{"compound": "SnPt2S6", "space_group": "P-31m", "method": "SevenNet-l3i5+D3(BJ) (machine-learned potential)", "compression modulus [GPa]": 42}
{"compound": "HfPtSe4", "space_group": "P2/m", "method": "PET-OMAD-S+D3(BJ) (machine-learned potential)", "compression modulus [GPa]": 50}
{"compound": "BaSrTi2O6", "space_group": "Fm-3m", "method": "r2SCAN+rVV10", "compression modulus [GPa]": 189}
{"compound": "MgBeSe2", "space_group": "P6_3mc", "method": "PET-MAD-S 1.6 (machine-learned potential)", "compression modulus [GPa]": 54}
{"compound": "TaWMoN3", "space_group": "R3", "method": "PET-MAD-S 1.6 (machine-learned potential)", "compression modulus [GPa]": 285}
{"compound": "TaNbP2", "space_group": "Imm2", "method": "MACE-MPA-0+D3(BJ) (machine-learned potential)", "compression modulus [GPa]": 261}
{"compound": "Y2Sc2AlN5", "space_group": "R3m", "method": "MACE-MPA-0 (machine-learned potential)", "compression modulus [GPa]": 185}
{"compound": "Pb2NCl", "space_group": "R-3m", "method": "LDA", "compression modulus [GPa]": 71}
{"compound": "WZ InP", "method": "PBEsol", "compression modulus [GPa]": 66, "experimental value": "InP (zincblende, F-43m): bulk modulus 72 GPa"}
{"compound": "HfMoN2", "space_group": "P-6m2", "method": "r2SCAN", "compression modulus [GPa]": 254}
{"compound": "CaAl2ZrO6", "space_group": "P4/mmm", "method": "PBEsol", "compression modulus [GPa]": 208}
{"compound": "NaAgClBr", "space_group": "R3m", "method": "PBEsol", "compression modulus [GPa]": 34}